When K2ReI4Cl2 (I4/mmm) is calculated with AM05 (remark: doubtful: it includes the strain energy of another functional's geometry), the mixing enthalpy with respect to Fm-3m K2ReI6 and Fm-3m K2ReCl6 is 9.827 meV/atom.